DFT results

DFT-HSE06 predicts that BeZnSi2N4 [Pc, monoclinic] has a calculated E_g^dir of 6.15 eV, a mass density of 4.17 g/cm^3 and a signed distance to the hull of all other phases (positive above) of 34 meV atom⁻¹.

DFT-HSE06 gives Al2SeS [P3m1] a calculated E_g^dir of 1.04 eV and a calculated band gap in the presence of spin-orbit coupling of 0.97 eV.

DFT-HSE06 gives P2Se3 [P21/c, monoclinic] a calculated E_g^dir of 2.63 eV.

r²SCAN+rVV10 gives GaAuZnS3(112) surface [Cm, monoclinic] a surface energy σ of 0.48 J/m^2.

AMSET without the carriers' screening of phonons (r²SCAN's bands fitted to HSE06's, with spin-orbit coupling) gives CaGeTe2 [Pm] an AMSET-calculated electron mobility μ_e at 300 K of 115 cm² V⁻¹ s⁻¹, an AMSET-calculated power factor (PF) at 300 K, maximised over electron concentration of 7.4 μW/(cm K²), a thermoelectric power from AMSET for 10¹⁹ electrons/cm³ at 300 K of -192 μV/K, a maximum n-type thermoelectric figure of merit at 300 K for an assumed κ_L of 0.15, an electron mobility μ_e at 300 K along the second-highest-mobility axis (AMSET) of 74 cm² V⁻¹ s⁻¹ and an inverse electron lifetime due to polar phonons in the impurity-free crystal at 300 K of 50.1 per ps.

PBEsol, with HSE06's band energies predicts that chalcopyrite-type CuPN2 has an acoustic-phonon contribution to the hole resistivity, to the nearest 5% of 5 %, a hole transport lifetime τ_tr of 18 fs, a c-axis hole mobility (tetragonal, trigonal or hexagonal crystal) of 8 cm² V⁻¹ s⁻¹, a hole mobility μ_h along the most favorable axis, calculated with full matrix elements of 12 cm² V⁻¹ s⁻¹, a magnitude of the Seebeck coefficient at a hole concentration of 10¹⁸ cm⁻³ in that model of 690 μV/K and a hole DOS effective mass from the HSE06 band structure of 7.18 mₑ.

DFT-r2SCAN gives NdGeSi [Imma, orthorhombic] a mass density of 6.21 g/cm^3, a signed distance to the hull of all other phases (positive above) of 55 meV atom⁻¹ and a density of states at the Fermi level of 0.35 per eV per atom.

DFT-r2SCAN gives In2La4O(112) surface [I4/mmm, tetragonal] a workfunction of 3.29 eV.